Q: What does r2SCAN meta-GGA give for ZrN (Fm-3m) (in biaxial tension in (111), equal strains in the plane, free along its normal)?
A: The ρv² of the softest acoustic branch as q → 0 (ε$_{biaxial}$ = 10%) is 68.0 GPa.

Task: estimate the r2SCAN meta-GGA result for TaN (P-6m2) (WC-type structure, in tension along [2-1-13], other stresses relaxed) (remark: past the first instability in r2SCAN).
Answer: stiffness of the softest long-wavelength acoustic mode at a tensile strain of 15% -91.2 GPa

Q: What does r2SCAN meta-GGA give for NbAl3 (I4/mmm) (D022 structure, in shear on (001) along [010], other stresses relaxed)?
A: The minimum acoustic wave modulus ρv_min² (17.5% shear strain) is 40.3 GPa.

Task: estimate the r2SCAN meta-GGA result for boron arsenide (F$\bar{4}$3m, no. 216) (in uniaxial strain normal to (110), lateral lattice held).
Answer: stiffness of the softest long-wavelength acoustic mode at a tensile strain of 21% 19.3 GPa

Task: estimate the r2SCAN meta-GGA result for palladium monosilicide (Pnma, no. 62) (MnP-type structure, axes b < a < c, in shear on (101) along [010], other stresses relaxed).
Answer: minimum acoustic wave modulus ρv_min² (14% shear strain) 7.4 GPa

Task: estimate the r2SCAN meta-GGA result for KTaO3 (Pm-3m) (cubic perovskite structure, in tension along [111], other stresses relaxed) (remark: run without spin, though a magnetic state lies lower at the highest stress; past the first instability in r2SCAN).
Answer: stiffness of the softest long-wavelength acoustic mode at a tensile strain of 1% 106.5 GPa, stiffness of the softest long-wavelength acoustic mode at a tensile strain of 2.5% 105.4 GPa, stiffness of the softest long-wavelength acoustic mode at a tensile strain of 5% 103.9 GPa, stiffness of the softest long-wavelength acoustic mode at a tensile strain of 10% 101.9 GPa, stiffness of the softest long-wavelength acoustic mode at a tensile strain of 17.5% 94.7 GPa and stiffness of the softest long-wavelength acoustic mode at a tensile strain of 27.5% 51.0 GPa

Q: What does r2SCAN meta-GGA give for cobalt aluminide (Pm$\bar{3}$m, no. 221) (in shear on (123) along [-1-11], other stresses relaxed)?
A: The minimum acoustic wave modulus ρv_min² (21% shear strain) is 20.6 GPa.

Q: What does r2SCAN meta-GGA give for dimolybdenum carbide (Pbcn, no. 60) (ζ-Fe2N-type structure, axes a < c < b, in shear on (010) along [100], other stresses relaxed)?
A: The minimum acoustic wave modulus ρv_min² (14% shear strain) is 29.5 GPa.